Computed values

Q: What does PBEsol ΔSCF on r2SCAN+rVV10 geometries give for a C atom (bonded to H and 2 C, and to Ir of the surface; one of 3 alike) of intact adsorbed pyridine on bare Ir(111) slab (adsorbed at an areal density of 0.98/nm²) (remark: not checked against measurements)?
A: The core-level C 1s binding-energy shift (relative to C bonded to H and 2 C in gaseous pyridine, 1.39 and 1.39 Å from its heavy neighbours, after adding the adsorbate-free surface's work function) is -0.81 eV.

Q: What does r2SCAN ΔSCF on r2SCAN+rVV10 geometries give for a C atom (in C5H5; bonded to H and 2 C, and to Ti of the surface; one of 2 alike) of the adsorbed product of the step RuCp2 → Ru(C5H5)* + C5H5* on pristine TiN(100) (adsorbed at an areal density of 0.86/nm²) (remark: not checked against measurements; the product may have lower forms)?
A: The C 1s core-electron binding energy shift (ΔCEBE) from C attached to H, 2 C and Ru in an isolated RuCp2 molecule after adding the work function of the surface without adsorbate is -2.96 eV, the initial-state part of the C 1s shift (relative to C bonded to H, 2 C and Ru in gaseous RuCp2, after adding the adsorbate-free surface's work function) is -0.99 eV and the final-state (screening) part of the C 1s shift (relative to C bonded to H, 2 C and Ru in gaseous RuCp2, after adding the adsorbate-free surface's work function) is -1.97 eV.

Task: estimate the HSE06 ΔSCF on r2SCAN+rVV10 geometries result for a C atom (bonded to H, 2 C and Ru; one of 8 alike) of intact adsorbed Ru(EtCp)2 on bare amorphous InGaZnO₄ substrate (adsorbed at an areal density of 0.86/nm²) (remark: not checked against measurements; one small patch, and a learned potential made the glass; a bond of the surface opens).
Answer: core-level C 1s binding-energy shift (relative to C bonded to H, 2 C and Ru in gaseous Ru(EtCp)2, 1.43, 1.43 and 2.18 Å from its heavy neighbours) 1.36 eV

Task: estimate the HSE06 ΔSCF on r2SCAN+rVV10 geometries result for a C atom (in C6H18HfN3; bonded to 3 H and N; one of 6 alike) of the adsorbed product of the step N-H* + Hf(NMe2)4 → N-Hf(NMe2)3* + HNMe2 on non-crystalline Si₃N₄ functionalized with NH₂ at 4.3 groups/nm² and NH at 4.3 groups/nm² (adsorbed at an areal density of 0.86/nm²) (remark: not checked against measurements; one small patch, and a learned potential made the glass; the surface is metastable, as it has a lower form; the product may have lower forms).
Answer: ΔEB(C 1s) vs. C bonded to 3 H and 1 N in Hf(NMe2)4(g) -1.08 eV